* Sr4SbPBr2 (I-4m2), at 2 GPa: HSE computed direct band gap 1.690 eV
* La2Br4ICl (Amm2), 4 GPa: r2SCAN+D4 computed direct band gap 2.743 eV